{"compound": "Ag2SiS3", "space_group": "P2_1/c, monoclinic", "method": "PBEsol", "formation energy [eV per atom]": -0.39}
{"compound": "PbCdSSe", "space_group": "P3m1", "method": "PET-OMAD-S (machine-learned potential)", "formation energy [eV per atom]": -0.53}
{"compound": "Ag2HgSiS3Se", "space_group": "Cm, monoclinic", "method": "HSE06", "formation energy [eV per atom]": -0.42}
{"compound": "Ga2SnTe", "space_group": "I-42d, tetragonal", "method": "TM", "formation energy [eV per atom]": -0.08}
{"compound": "Mg2PbSeS2", "space_group": "C2/m", "method": "r²SCAN", "formation energy [eV per atom]": -1.25}
{"compound": "Mg2AuAg", "space_group": "Fm-3m", "system": "started as Fm-3m", "method": "r²SCAN", "formation energy [eV per atom]": -0.43}
{"compound": "Zn4Si", "space_group": "I-42m, tetragonal", "method": "SOGGA", "remark": "doubtful: it includes the strain energy of another functional's geometry", "formation energy [eV per atom]": 0.29}
{"compound": "Hf2GaC", "space_group": "P6_3/mmc, hexagonal", "method": "r2SCAN-L", "formation energy [eV per atom]": -0.84}